Within r2SCAN+rVV10, K3ErCl6 (potassium erbium chloride) (P21/c) is found to have an electron effective mass m* of 2.10 m_e.

Within r2SCAN, La4CrOS6 (Cm) is found to have an electron effective mass m* of 3.50 m_e.

HfTe3O8 (Ia-3) was studied in r2SCAN, where its electron effective mass m* equals 1.10 m_e.

NbF4 (I4/mmm) was studied in r2SCAN+rVV10, where its electron effective mass m* equals 2.50 m_e.

Within r2SCAN, YbSiN2 (P21/c) is found to have an electron effective mass m* of 0.46 m_e.

CsSrUCl6 (cesium strontium uranium chloride) (P-31c) was studied in r2SCAN+U, where its electron effective mass m* equals 20.00 m_e.

NbS2F2 (P-1) was studied in r2SCAN+rVV10, where its electron effective mass m* equals 2.80 m_e.

Within r2SCAN+rVV10, RbAgBr6 (P-1) is found to have an electron effective mass m* of 0.37 m_e.

Within r2SCAN+U, La2U2O7 (lanthanum uranium oxide) (Fd-3m) is found to have an electron effective mass m* of 0.68 m_e.

garnet-type Sr3In2Ge3O12 was studied in r2SCAN, where its electron effective mass m* equals 0.34 m_e.

Within r2SCAN+rVV10, Ca2AuP (calcium gold phosphide) (R3m) is found to have an electron effective mass m* of 0.49 m_e.

HgIn4I2Cl2 (C2/m) was studied in r2SCAN+rVV10, where its electron effective mass m* equals 0.42 m_e.